| Formula | Space group | Method | m*_DOS (electrons) [m₀] | CB effective density of states at room temperature [cm⁻³] | E_CB2 − E_CB1 [eV] | Hole mass [m₀] | Valence band DOS mass [m₀] | Effective density of states for holes at room temperature [cm⁻³] |
|---|---|---|---|---|---|---|---|---|
| In1 K2 Li1 Mo3 O12 | P2₁ | DFT-r2SCAN | 2.2 | 8.4e+19 | 0.15 | 23 | 13 | 1.1e+21 |